Simulation summary

electron-impact fragmentation of CoF2(OH) gas into the cation CoF(OH)⁺ and the atomic anion F⁻ by ωB97M-V//ωB97X-D3(BJ) (remark: not checked against measurements) -> thermochemical reaction threshold ΔE(0 K) 9.94 eV
the gas-phase dissociative electron attachment e⁻ + WF6 → WF5 + F⁻ by PBE0-D3(BJ)//ωB97X-D3(BJ) (remark: not checked against measurements) -> thermochemical reaction threshold ΔE(0 K) 1.73 eV
gas-phase dissociative electron attachment e⁻ + Ti(NH2)3(NMe2) → Ti(NH2)2(NMe2)⁻ + NH2 by B2GP-PLYP-D3(BJ)//ωB97X-D3(BJ) (remark: not checked against measurements; a ground state's spin is unsure) -> thermochemical reaction threshold ΔE(0 K) 4.01 eV
gas-phase dissociative ionization e⁻ + SiMe(NHMe) → Si(NHMe)⁺ + CH3 + 2 e⁻ by ωB97M-V//ωB97X-D3(BJ) (remark: not checked against measurements) -> thermochemical reaction threshold ΔE(0 K) 9.63 eV